Calculated properties

CaMgSi2P4 [I-4, #82] was studied in PBEsol, where its computed smallest direct gap equals 1.032 eV.

SbVO4 [P21/c] was studied in PBEsol (remark: not the ground state), where its polycrystalline longitudinal sound velocity equals 7.534 km s⁻¹, its vt (polycrystal) equals 4.126 km s⁻¹ and its elastic Debye temperature θD equals 615.5 K.

Sc3InGa2Al4N10 [C2, #5] was studied in MS0 (remark: doubtful: it includes the strain energy of another functional's geometry), where its formation energy per atom equals -1.17 eV per atom.

Within HSE06, Al5B20C2N23 [P1] (far pair) (remark: doubtful: it includes the strain energy of another functional's geometry) is found to have a pair association energy (negative favors association) of 0.139 eV.

Within r2SCAN+rVV10, LiFeAl2O6 [C2/m, #12] (remark: not the ground state) is found to have a largest atomic spin magnetic moment of 2.559 Bohr magnetons.

Neutral antisite Ni on the Ga sublattice (NiGa) (site 2 of 3) in Ni4AuGa3 [P4/mmm, #123] (cell size N_atoms = 32) was studied in HSE06, where its DOS near EF (about ±0.4 eV) equals 0.375 states/eV per atom.

Hf2B3 [Cmcm, #63] was studied in PET-MAD-S 1.6 (machine-learned potential) (remark: without LO-TO splitting), where its highest phonon wavenumber at q = 0 (without LO–TO splitting) equals 765 cm-1.

Within HSE06, Bi at the Sn position (BiSn) (4-fold site) in Ca2Rh4Sn3Sb [C222, #21] (site fraction 1/9) is found to have a substitution energy E_sub of 0.78 eV.

Within PET-OMat-S (machine-learned potential), the Cs5HBr4 (100) surface [I4/mmm, #139] (10.1 Å thin film) is found to have a surface energy per unit area of 0.14 J/m2.

Within r2SCAN+SOC, IrNi3Si2 [Pmc21, #26] is found to have a DOS near EF (about ±0.4 eV) of 0.297 states/eV per atom.

Within LDA, Se at the Cl position (SeCl) (2-fold site) in TaOCl2Br [C2/m, #12] (site fraction 1/12) is found to have a substitution energy E_sub of 2.86 eV.

A neutral Sn vacancy in NbPt6Sn [P4/mmm] (32-atom cell) was studied in rev-vdW-DF2, where its DOS near EF (about ±0.4 eV) equals 0.510 states/eV per atom.

A neutral Ba-on-Ca antisite in BaCa [R-3m] (32-atom cell) was studied in r2SCAN, where its DOS near EF (about ±0.4 eV) equals 1.401 states/eV per atom.

the YFeF6 (110) surface [Fm-3m, #225] (8.7 Å thin film) was studied in PBEsol, where its surface energy per unit area equals 1.02 J/m2.

Within LDA, Al at the Pb position (AlPb) (next to 6 Te) in Pb3Sn3SeTe5 [P2/m, #10] (site fraction 1/6) is found to have a substitution energy E_sub of 0.45 eV.

the BPSe4 (100) surface [I-4, #82] (5.6 Å thin film) was studied in r2SCAN, where its computed VBM–CBM gap equals 1.63 eV.

A sheet of ScSbSe2Te was studied in r2SCAN (remark: doubtful), where its ionization potential (IP) equals 4.97 eV.

Within HSE06, the La2CrAl3 (10-10) surface [P63/mmc, #194] (9.9 Å thin film) is found to have a computed VBM–CBM gap of 0.00 eV.

S at the N position (SN) in W2N [P63/mmc, #194] (site fraction 1/8) was studied in r2SCAN, where its cell length a equals 2.885 Å, its lattice parameter c equals 10.37 Å, its avg. dopant–NN distance (6 neighbors) equals 2.293 Å and its lattice volume change on a per-atom basis equals 2.851 %.

Tl substituting for Hg in HgGaAlS3Se [P1] (1 in 5) was studied in HSE06, where its computed largest eigenvalue gap in the neighborhood of the Fermi level equals 1.277 eV, its computed gap between the highest occupied and lowest unoccupied levels equals 0.438 eV, its total spin moment ms of the cell equals 1 Bohr magnetons and its largest atomic spin magnetic moment equals 0.220 Bohr magnetons.

Within LDA, S substituting for O in Ba2NiOsO6 [Fm-3m] (1 in 24) (remark: doubtful: it includes the strain energy of another functional's geometry) is found to have a substitution energy E_sub of 3.72 eV.

A neutral missing Au atom (VAu) in NaAuSe2 [P21/c, #14] (cell size N_atoms = 32) was studied in r2SCAN, where its average nearest-neighbor outward relaxation at the defect site equals -0.395 Å and its largest host-atom relaxation distance equals 0.903 Å.

Within r2SCAN+SOC, a neutral interstitial H atom (H(i)) in VW2B2 [P4/mbm, #127] (cell size N_atoms = 30) is found to have a DOS near EF (about ±0.4 eV) of 0.424 states/eV per atom.

A neutral missing Ge atom (VGe) (next to 2 Ge and 2 Si) in Sn5Ge4Si3 [Cm, #8] (supercell size: 36 atoms, reference: pure elements) was studied in r2SCAN, where its defect formation energy equals 0.31 eV.